{"compound": "Fe at the coincidence-site-lattice interface Cu(111)/bcc Ta(110)", "system": "Γ = 1/0.78 atoms/nm², 14:10 interface supercell, twisted by 10.2°, Ta lattice strained 3.1% and -2.7%", "method": "r2SCAN", "remark": "not checked against measurements; an idealized interface, with no sites tried inside the Ta; the conductor would break within itself first", "surface segregation energy of the solute at the Ta fracture surface relative to a substitutional site in bulk Cu (negative = favorable) [eV]": -0.15}
{"compound": "scandium at the coincidence-lattice interface of copper (111) with the (0001) face of β-phase Si3N4", "system": "solute coverage 1 atom per 0.50 nm², 9:1 coincidence cell, 0° rotation, Si3N4 strained -0.3% and -0.3%", "method": "r2SCAN", "remark": "not checked against measurements; an idealized interface, with no sites tried inside the Si3N4; the conductor would break within itself first; the fracture surfaces are metastable; includes a transfer of charge that parted faces wouldn't have", "solute free-surface segregation energy, Si3N4 fracture surface vs bulk Cu substitutional site (negative if favourable) [eV]": -2.62}
{"compound": "P at the Cu(001)/TiN(001) coincidence interface", "system": "solute coverage 1 atom per 0.83 nm², 13:9 coincidence cell, 33.7° rotation, TiN strained 1.5% and 1.5%", "method": "r2SCAN", "remark": "not checked against measurements; an idealized interface, with no sites tried inside the TiN", "solute free-surface segregation energy, TiN fracture surface vs bulk Cu substitutional site (negative if favourable) [eV]": -0.25}
{"compound": "Bi at the coincidence interface of Cu(111) with Al-terminated wurtzite AlN(0001)", "system": "one solute atom per 0.72 nm², matched at 13:9 surface cells, rotated by 13.9°, AlN strained by -2.2% and -2.2%", "method": "r2SCAN", "remark": "not checked against measurements; an idealized interface, with no sites tried inside the AlN; the conductor would break within itself first", "ΔE_seg (free surface) for a solute moving from a bulk Cu substitutional site onto the Cu fracture surface, negative if bound [eV]": -2.78}
{"compound": "F at the Σ27 (115)[1-10] symmetric tilt grain boundary in fcc Cu", "system": "one solute atom per 1.00 nm²", "method": "r2SCAN", "remark": "not checked against measurements", "solute energy at the fracture surface, left in place after cleavage, relative to substitutional solution in bulk Cu (negative = segregates) [eV]": -2.09}
{"compound": "W at the metal/ceramic-type coincidence boundary joining Cu(111) to the Si-terminated (111) face of 3C-SiC", "system": "solute coverage 1 atom per 0.72 nm², 13:9 coincidence cell, 13.9° rotation, SiC strained -1.4% and -1.4%", "method": "r2SCAN", "remark": "not checked against measurements; an idealized interface, with no sites tried inside the SiC; the conductor would break within itself first", "ΔE_seg (free surface) for a solute moving from a bulk Cu substitutional site onto the Cu fracture surface, negative if bound [eV]": -0.19}
{"compound": "Li at the coincidence interface of Cu(111) with Ru(0001)", "system": "one solute atom per 0.72 nm², matched at 13:12 surface cells, rotated by 16.1°, Ru strained by -2.7% and -2.7%", "method": "r2SCAN", "remark": "not checked against measurements; an idealized interface, with no sites tried inside the Ru; the conductor would break within itself first", "surface segregation energy of the solute at the Ru fracture surface relative to a substitutional site in bulk Cu (negative = favorable) [eV]": -1.06}